With HSE06, we obtain for the Br(P)× defect in Ca4PAsBr2 in P2/m (32-atom supercell) a computed largest spacing between adjacent energy levels near the Fermi level of 2.067 eV and a computed HOMO-LUMO gap of 0.000 eV.
Calculations on the (110) facet of NiBiTe in Pmn21 (thickness t = 12.7 Å) with HSE06 yield a workfunction of 4.56 eV.